{"compound": "Na6OsO6", "space_group": "R-3", "method": "DFT (r2SCAN)", "energy offset ΔE to the next same-spin valence band [eV]": 0.01}
{"compound": "CaAgPdF6", "space_group": "C2/c", "method": "DFT (r2SCAN)", "energy offset ΔE to the next same-spin valence band [eV]": 0.17}
{"compound": "Na3Y2TiTe6", "space_group": "C2/m", "method": "r²SCAN+rVV10", "energy offset ΔE to the next same-spin valence band [eV]": 0.24}
{"compound": "Cs2PuP2O8", "space_group": "P-3m1", "method": "DFT (r2SCAN)", "energy offset ΔE to the next same-spin valence band [eV]": 0.12}
{"compound": "cerium scandium bromide (CeScBr6)", "space_group": "P-31m", "method": "r²SCAN+rVV10", "energy offset ΔE to the next same-spin valence band [eV]": 1.61, "energy separation between the spin-up and spin-down valence-band maxima [eV]": 1.63}
{"compound": "lithium titanium oxide (LiTiO2)", "space_group": "Fddd", "method": "r²SCAN+U", "energy offset ΔE to the next same-spin valence band [eV]": 0.34}
{"compound": "Co(CH4N2S)2(SCN)2", "space_group": "P-1", "method": "r²SCAN+rVV10", "energy offset ΔE to the next same-spin valence band [eV]": 0.03}
{"compound": "Co2La2O3Se2", "space_group": "I4/mmm", "method": "DFT (r2SCAN)", "energy offset ΔE to the next same-spin valence band [eV]": 0.25}
{"compound": "KAg4F7", "space_group": "Cm", "method": "DFT (r2SCAN)", "energy offset ΔE to the next same-spin valence band [eV]": 0.00}
{"compound": "MnAuBr6", "space_group": "C2/m", "method": "r²SCAN+U+rVV10", "energy offset ΔE to the next same-spin valence band [eV]": 0.04}
{"compound": "Ca2N2Se", "space_group": "P-1", "method": "DFT (r2SCAN)", "energy offset ΔE to the next same-spin valence band [eV]": 0.05}
{"compound": "MgMo2O10P2", "space_group": "P1", "method": "r²SCAN+U", "energy offset ΔE to the next same-spin valence band [eV]": 0.42}
{"compound": "Li2MnIrO6", "space_group": "C2", "method": "r²SCAN+U", "energy offset ΔE to the next same-spin valence band [eV]": 0.26}
{"compound": "NdMnPO", "space_group": "P4/nmm", "method": "DFT (r2SCAN)", "energy offset ΔE to the next same-spin valence band [eV]": 0.00}
{"compound": "Cs2MnSiS4", "space_group": "Fddd", "method": "r²SCAN+rVV10", "energy offset ΔE to the next same-spin valence band [eV]": 0.03}
{"compound": "rubidium mercury protactinium chloride (Rb2HgPaCl6)", "space_group": "R3", "method": "r²SCAN+rVV10", "energy offset ΔE to the next same-spin valence band [eV]": 1.75, "energy separation between the spin-up and spin-down valence-band maxima [eV]": 1.74}
{"compound": "CrInTeO6", "space_group": "P-31c", "method": "r²SCAN+U", "energy offset ΔE to the next same-spin valence band [eV]": 0.01}
{"compound": "ordered Rb0.5Li0.5GdS2", "space_group": "Cmcm", "method": "DFT (r2SCAN)", "energy offset ΔE to the next same-spin valence band [eV]": 0.00}
{"compound": "magnesium cobalt oxide (Mg4CoO5)", "space_group": "P-1", "method": "r²SCAN+U", "energy offset ΔE to the next same-spin valence band [eV]": 0.01}
{"compound": "RaFe2S4", "space_group": "I4/m", "method": "DFT (r2SCAN)", "energy offset ΔE to the next same-spin valence band [eV]": 0.19}
{"compound": "titanium tin tantalum oxide (Ti2SnTaO8)", "space_group": "Cmmm", "method": "r²SCAN+U", "energy offset ΔE to the next same-spin valence band [eV]": 0.12}
{"compound": "rubidium silver protactinium selenide (Rb2AgPa2Se6)", "space_group": "C2/m", "method": "r²SCAN+rVV10", "energy offset ΔE to the next same-spin valence band [eV]": 1.21, "energy separation between the spin-up and spin-down valence-band maxima [eV]": 1.19}
{"compound": "cesium actinium protactinium selenide (Cs2Ac2PaSe6)", "space_group": "C2/m", "method": "r²SCAN+rVV10", "energy offset ΔE to the next same-spin valence band [eV]": 1.75, "energy separation between the spin-up and spin-down valence-band maxima [eV]": 1.79}
{"compound": "ScUS3", "space_group": "Cmcm", "method": "DFT (r2SCAN)", "energy offset ΔE to the next same-spin valence band [eV]": 0.11}